First-principles data

With HSE, we obtain for the Mo_Si defect in 4H-carborundum (4H polytype, charge -1, spin 3/2, on the quasi-cubic site of Si, about Cs symmetry) a net spin on all the C atoms of 0.47 electrons, a net spin on all the Mo atoms of 1.95 electrons and a net spin on all the Si atoms of 0.58 electrons.